{"formula": "fcc Cu symmetric tilt Σ5 (310)/[001] GB with Se solute", "case": "replacing Cu at the most open boundary site, coverage of one solute atom per 0.81 nm²", "xc": "r2SCAN", "remark": "this method missed its lab check", "solute segregation energy, referenced to a substitutional site in bulk Cu (negative values favour segregation) [eV]": -0.66}